Calculated properties

[PBEsol on HSE06 geometries] diamond cubic Si (Fd-3m, no. 227), Fe_i, charge +1, spin 3/2, about C3v symmetry, nucleus: Si with 4 Si at 2.35 to 2.36 Å, 4.53 Å from the atom with the most spin, mean of 3 alike: N↑ − N↓ in the atom's Voronoi cell = 0.006 electrons